Computed values

compound & symmetry & method & ρ$_{calc}$ [g/cc] & mean distance to the closest neighbouring atom [angstrom] & a-axis lattice constant [angstrom] & b-axis length [angstrom] & lattice constant c [angstrom] & β (conventional cell) [degrees] \\
\hline
MnFePt$_3$Ni$_3$ & C2/m, no. 12 & PBEsol & 14.23 & 2.606 & 7.268 & 7.492 & 5.212 & 134.2 \\